Compound	System	Method	Remark	Result
dissociation of adsorbed Mo(NH2)(OH) into adsorbed MoO(NH2) and H on Mo/N-terminated β-Mo2N(001)	-	harmonic transition-state theory on rev-vdW-DF2	this method missed its lab check on barriers	log10 of the reverse rate constant in s⁻¹ at 300 °C, per site at unit coverages -0.6
decomposition of SiHOCH(CH3)2* into CH3CH(CH3)O* + SiH* on the Si-terminated (021) facet of TiSi2 in the C49 structure (cell axes a < c < b)	-	harmonic transition-state theory on RPBE//rev-vdW-DF2	-	log10 of the reverse rate constant in s⁻¹ at 300 °C, per site at unit coverages 4.4
reaction I2* → 2 I* on N-terminated ε-TaN(10-11)	-	harmonic transition-state theory on optB88-vdW//rev-vdW-DF2	the same calculation in rev-vdW-DF2 missed its lab check on barriers; no saddle, as the path falls straight to the products; a reactant or product has no intact minimum	log10 of the reverse rate constant in s⁻¹ at 300 °C, per site at unit coverages -12.3
the reaction H2* + Br* → HBr* + H* on Si-terminated hexagonal MoSi2(10-11)	-	harmonic transition-state theory on RPBE//rev-vdW-DF2	DFT didn't follow the whole path	log10 of the reverse rate constant in s⁻¹ at 300 °C, per site at unit coverages 7.0
the reaction CH3C(CH3)O* → CH3C(CH2)O* + H* on Cu(111)	-	harmonic transition-state theory on RPBE//rev-vdW-DF2	-	log10 of the reverse rate constant in s⁻¹ at 300 °C, per site at unit coverages 9.3; log10 of the probability of reaction per surface impingement from the gas at 300 °C -17.2
the reaction O2* → 2 O* on Ir(111) precovered with 3.1 acac per nm²	1.61 nm² cell, acac: acetylacetonate	harmonic transition-state theory on optB88-vdW//rev-vdW-DF2	the same calculation in rev-vdW-DF2 missed its lab check on clean surfaces' barriers; the layer rearranges into a lower form than its reference; the layer has a lower arrangement that the search missed; the barrier may be far too high, as the path may not begin at the reactant's lowest pose; counts from the reactant's rearranged layer; the top may be too high, as its layer is in a higher form than the reactant's; the search may have missed a lower arrangement of the layer	log10 of the reverse rate constant in s⁻¹ at 300 °C, per site at unit coverages -8.5
surface reaction AlH3_ads → AlH2_ads + H_ads on single-crystal Rh(111)	-	harmonic transition-state theory on RPBE//rev-vdW-DF2	a bond is so stretched that an adsorbate may be little more than its pieces	log10 of the reverse rate constant in s⁻¹ at 300 °C, per site at unit coverages 12.7
step in which adsorbed RuCl4 and adsorbed AlH2 react to give adsorbed AlH2Cl and adsorbed RuCl3 on Al-terminated RuAl(100)	-	harmonic transition-state theory on rev-vdW-DF2	this method missed its lab check on barriers; a bond is so stretched that an adsorbate may be little more than its pieces	log10 of the reverse rate constant in s⁻¹ at 300 °C, per site at unit coverages 1.8